Relaxed structures from a DFT study of these cases:
- Sc in place of one Mo atom 0.6 Å below the Si-terminated Mo3Si(110) surface
- Sc in place of one Mo atom 1.5 Å below the Si-terminated Mo3Si(110) surface
- Sc in place of one Mo atom 2.4 Å below the Si-terminated Mo3Si(110) surface
- Sc in place of one Mo atom 4.1 Å below the Si-terminated Mo3Si(110) surface

They can include metastable forms, forms that only their symmetry keeps from distorting, and reference structures, such as a clean host or a free molecule. Many lattices were held, and may come from another functional. Learned potentials proposed many of the starting structures, and made any amorphous part.

A slab (35 Mo, 1 Sc and 16 Si atoms), relaxed in rev-vdW-DF2 with the first 16 atoms held:
52
Lattice="8.4742 0 0 -2.8247 7.9895 0 0 0 23.9" pbc="T T F"
Si 0 0 5.5
Si 4.237 0 5.5
Si -1.412 3.995 5.5
Si 2.825 3.995 5.5
Mo 6.356 1.498 6.365
Mo 0.706 2.497 6.365
Mo 0.706 5.493 6.365
Mo 3.531 6.491 6.365
Mo 2.119 0 7.23
Mo 3.531 1.997 7.23
Mo 4.943 3.995 7.23
Mo -2.119 5.992 7.23
Mo 7.768 0.499 8.095
Mo -0.706 3.495 8.095
Mo 2.119 4.494 8.095
Mo 2.119 7.49 8.095
Si 1.41 2 8.929
Si 5.65 1.997 8.94
Si 0 5.992 8.933
Si 4.234 5.994 8.929
Mo 3.512 0.515 9.83
Mo 3.546 3.484 9.83
Mo 6.334 4.506 9.83
Mo -2.108 7.482 9.837
Mo -0.701 1.993 10.664
Mo 0.707 3.993 10.667
Mo 2.12 5.991 10.667
Mo 3.536 7.986 10.664
Mo 2.111 1.508 11.547
Mo 4.932 5.497 11.547
Mo -0.707 6.492 11.546
Mo 4.975 2.474 11.568
Si -1.411 4.001 12.403
Si 2.831 3.99 12.413
Si 1.407 7.986 12.403
Si 8.46 0.01 12.458
Mo 0.785 5.437 13.245
Mo 6.42 1.453 13.287
Mo 0.603 2.522 13.283
Mo 3.473 6.58 13.283
Mo 3.541 1.994 14.089
Mo 4.949 3.986 14.089
Mo -2.108 5.975 14.118
Mo -0.687 7.985 14.118
Mo 2.177 4.453 15.037
Mo -0.802 3.536 15.069
Mo 2.048 7.566 15.069
Sc 7.884 0.418 15.425
Si 0.063 5.947 15.637
Si 5.646 2 15.674
Si 1.45 2.108 15.662
Si 4.145 5.92 15.662

A slab (35 Mo, 1 Sc and 16 Si atoms), relaxed in rev-vdW-DF2 with the first 16 atoms held:
52
Lattice="8.4742 0 0 -2.8247 7.9895 0 0 0 23.9" pbc="T T F"
Si 0 0 5.5
Si 4.237 0 5.5
Si -1.412 3.995 5.5
Si 2.825 3.995 5.5
Mo 6.356 1.498 6.365
Mo 0.706 2.497 6.365
Mo 0.706 5.493 6.365
Mo 3.531 6.491 6.365
Mo 2.119 0 7.23
Mo 3.531 1.997 7.23
Mo 4.943 3.995 7.23
Mo -2.119 5.992 7.23
Mo 7.768 0.499 8.095
Mo -0.706 3.495 8.095
Mo 2.119 4.494 8.095
Mo 2.119 7.49 8.095
Si 1.409 2.002 8.933
Si 5.65 1.999 8.934
Si 0.003 5.988 8.933
Si 4.236 5.99 8.934
Mo 3.51 0.51 9.829
Mo 3.55 3.484 9.832
Mo 6.337 4.505 9.832
Mo -2.098 7.479 9.829
Mo 6.356 0 10.653
Mo 7.764 2 10.67
Mo 0.706 3.995 10.676
Mo 2.123 5.99 10.67
Mo 2.113 1.504 11.543
Mo -0.701 6.486 11.543
Mo 4.948 2.485 11.555
Mo 4.939 5.505 11.555
Si 4.237 0.006 12.411
Si 2.844 3.983 12.442
Si 7.042 4.006 12.442
Si 5.649 7.983 12.41
Mo 6.443 1.43 13.274
Mo 0.632 2.552 13.268
Mo 0.781 5.438 13.268
Mo 3.444 6.559 13.274
Mo 2.118 0 14.094
Mo 3.541 1.968 14.148
Mo -2.128 6.021 14.148
Sc 4.943 3.995 14.261
Mo 7.839 0.463 15.083
Mo -0.711 3.519 15.105
Mo 2.123 4.471 15.105
Mo 2.047 7.527 15.083
Si 1.377 2.021 15.647
Si 0.036 5.969 15.647
Si 5.766 1.889 15.698
Si 4.121 6.101 15.698

A slab (35 Mo, 1 Sc and 16 Si atoms), relaxed in rev-vdW-DF2 with the first 16 atoms held:
52
Lattice="8.4742 0 0 -2.8247 7.9895 0 0 0 23.9" pbc="T T F"
Si 0 0 5.5
Si 4.237 0 5.5
Si -1.412 3.995 5.5
Si 2.825 3.995 5.5
Mo 6.356 1.498 6.365
Mo 0.706 2.497 6.365
Mo 0.706 5.493 6.365
Mo 3.531 6.491 6.365
Mo 2.119 0 7.23
Mo 3.531 1.997 7.23
Mo 4.943 3.995 7.23
Mo -2.119 5.992 7.23
Mo 7.768 0.499 8.095
Mo -0.706 3.495 8.095
Mo 2.119 4.494 8.095
Mo 2.119 7.49 8.095
Si 1.41 1.998 8.937
Si 5.652 1.996 8.938
Si 0 5.992 8.936
Si 4.236 5.994 8.938
Mo 3.512 0.509 9.828
Mo 3.55 3.482 9.842
Mo 6.34 4.509 9.828
Mo -2.104 7.48 9.831
Mo -0.705 2.003 10.673
Mo 0.708 4.001 10.67
Mo 2.113 5.988 10.67
Mo 3.526 7.986 10.673
Mo 4.932 2.505 11.548
Mo 2.114 1.51 11.558
Mo 4.931 5.493 11.558
Mo -0.711 6.495 11.568
Si -0.001 0.001 12.431
Si -1.419 4.017 12.418
Si 2.817 4 12.434
Si 1.389 7.988 12.418
Sc 6.407 1.462 13.274
Mo 0.638 2.56 13.28
Mo 0.78 5.441 13.286
Mo 3.448 6.534 13.28
Mo 2.107 0.015 14.134
Mo 3.509 2.013 14.132
Mo 4.921 4.01 14.132
Mo 6.338 5.998 14.134
Mo -0.792 3.555 15.086
Mo 2.17 4.458 15.12
Mo 2.034 7.552 15.086
Mo 7.888 0.414 15.168
Si 5.729 1.941 15.715
Si 1.334 2.058 15.672
Si 0.055 5.953 15.653
Si 4.153 6.045 15.672

A slab (35 Mo, 1 Sc and 16 Si atoms), relaxed in rev-vdW-DF2 with the first 16 atoms held:
52
Lattice="8.4742 0 0 -2.8247 7.9895 0 0 0 23.9" pbc="T T F"
Si 0 0 5.5
Si 4.237 0 5.5
Si -1.412 3.995 5.5
Si 2.825 3.995 5.5
Mo 6.356 1.498 6.365
Mo 0.706 2.497 6.365
Mo 0.706 5.493 6.365
Mo 3.531 6.491 6.365
Mo 2.119 0 7.23
Mo 3.531 1.997 7.23
Mo 4.943 3.995 7.23
Mo -2.119 5.992 7.23
Mo 7.768 0.499 8.095
Mo -0.706 3.495 8.095
Mo 2.119 4.494 8.095
Mo 2.119 7.49 8.095
Si 1.41 2.003 8.934
Si 5.645 2.001 8.937
Si 0.01 5.985 8.935
Si 4.231 5.992 8.933
Mo 3.501 0.518 9.827
Mo 3.53 3.496 9.819
Mo 6.329 4.516 9.827
Mo -2.098 7.475 9.82
Mo -0.688 1.992 10.673
Mo 0.702 3.996 10.675
Mo 2.116 5.996 10.675
Mo 3.542 7.974 10.673
Mo 2.113 1.508 11.566
Sc 4.954 2.489 11.584
Mo 4.932 5.495 11.566
Mo -0.71 6.494 11.551
Si 0 0 12.41
Si -1.408 4.006 12.437
Si 2.824 3.995 12.434
Si 1.403 7.981 12.437
Mo 6.448 1.432 13.309
Mo 0.622 2.552 13.289
Mo 0.781 5.44 13.28
Mo 3.45 6.552 13.289
Mo 2.104 0.003 14.129
Mo 6.348 6.004 14.129
Mo 3.506 2.004 14.167
Mo 4.928 4.016 14.167
Mo 7.823 0.461 15.082
Mo -0.78 3.546 15.101
Mo 2.164 4.463 15.102
Mo 2.047 7.544 15.101
Si 5.693 1.967 15.668
Si 1.336 2.053 15.671
Si 0.052 5.956 15.657
Si 4.16 6.046 15.671
